Simulation summary

IrCoNiAl$_3$ in Amm2, #38, neutral Al vacancy defect (Vac$_\text{Al}$) (next to 6 Al, 2 Co, 2 Ir and 4 Ni), 24-atom cell, from the pure elements
functional: hybrid DFT (HSE06)
remark: doubtful: it includes the strain energy of another functional's geometry
E$_{form}$: 3.22 eV

Cu$_2$GeTe$_3$ in P1, #1, neutral Te on the Ge site (Te$_\text{Ge}$) (site 1 of 4), 24-atom cell, from the pure elements
functional: DFT (r2SCAN)
E$_{form}$: 1.13 eV

Sc2IrNi3 in R-3m, neutral Ir vacancy, 24-atom cell, from the pure elements
functional: DFT (LDA)
remark: doubtful: it includes the strain energy of another functional's geometry
E$_{form}$: 3.71 eV

Au14AgAl in P4/mmm, neutral Al-on-Au antisite (site 3 of 5), 32-atom cell, from the pure elements
functional: DFT (r2SCAN)
E$_{form}$: -0.70 eV